DFT results

compound; system; functional; remark; result
gaseous Ni(allyl)⁺; singlet, cation of: (allyl)nickel; ωB97M-V//ωB97X-D3(BJ); -; electronic energy of the triplet relative to the singlet 0.46 eV
gaseous Pd(acac)⁺; singlet, cation of: (acetylacetonato)palladium; PBE0-D3(BJ)//ωB97X-D3(BJ); -; electronic energy of the triplet relative to the singlet 0.40 eV
gaseous Rh(OMe)3; name: trimethoxorhodium; B2GP-PLYP-D3(BJ)//ωB97X-D3(BJ); -; electronic energy of the triplet relative to the singlet 0.50 eV
gaseous WO2; name: tungsten dioxide; PBE0-D3(BJ)//ωB97X-D3(BJ); -; electronic energy of the triplet relative to the singlet 0.14 eV
gaseous RuMeCl3; name: trichloro(methyl)ruthenium; r2SCAN-D4//ωB97X-D3(BJ); a ground state's spin is unsure; "electronic energy of the triplet relative to the singlet -0.02 eV; electronic energy of the quintet relative to the singlet 0.21 eV"
gaseous MoCl4(NEt2)⁺; singlet, cation of: tetrachloro(diethylamido)molybdenum; B2GP-PLYP-D3(BJ)//ωB97X-D3(BJ); the ion is at best metastable; electronic energy of the triplet relative to the singlet 0.93 eV
gaseous La(iPr-fmd); name: (N,N'-diisopropylformamidinato)lanthanum; ωB97M-V//ωB97X-D3(BJ); a ground state's spin is unsure; electronic energy of the triplet relative to the singlet 0.39 eV
gaseous WSF2; name: difluorosulfidotungsten; r2SCAN-D4//ωB97X-D3(BJ); -; electronic energy of the triplet relative to the singlet 0.19 eV